AuCrS2 (space group R-3m), +2% biaxial strain in the (10-10) plane, other dimensions held by HSE06 -> Γ-point frequency of the computational cell's topmost phonon branch 415.2 cm-1, maximum local spin moment 3.009 μ_B, strain energy 12.67 meV/atom, mean in-plane normal stress in the tension-positive convention 4.974 GPa
HgSe4SiTl2 (space group I-42m), +1.5% isotropic strain within the (100) plane by HSE06 -> computed VBM–CBM gap 1.53 eV
CuNb2Pt (space group I4/mmm) by PBEsol -> lowest optical phonon frequency at Γ (imaginary shown as negative) 126.4 cm-1, ab-plane electron-phonon resistivity at room temperature 11.69 uOhm cm, c-axis electron-phonon resistivity at room temperature 16.58 uOhm cm, dimensionless electron–phonon coupling λel-ph 0.482, average distance an electron travels between collisions at room temperature 6.534 nm
Al5N2P3 (space group R3m), -1.6% uniaxial strain along [11-20] by r2SCAN -> V/N 16.0 A^3/atom
FeNiSe2 (space group P-4m2) by rVV10 (remark: not the ground state; without LO-TO splitting) -> highest Γ-point phonon frequency 289 cm-1
AuRbS (space group P-6m2) by PBEsol -> Voigt–Reuss–Hill shear modulus 19.82 GPa, isotropic Young's modulus in the Voigt–Reuss–Hill (VRH) scheme 51.93 GPa, Poisson's ratio (Voigt–Reuss–Hill average) 0.310, longitudinal sound speed in the polycrystalline material 3.283 km/s, isotropic aggregate VS 1.722 km/s, θD^el 193.4 K
AlCu2Ni2 (space group I4/mmm), +2% biaxial (001) strain at constant perpendicular cell length by r2SCAN (remark: without LO-TO splitting) -> highest Γ-point phonon frequency 314 cm-1
AlFe4Sn2V (space group R-3m) by PET-OMat-S (machine-learned potential) -> lowest optical phonon frequency at Γ (imaginary shown as negative) 113.4 cm-1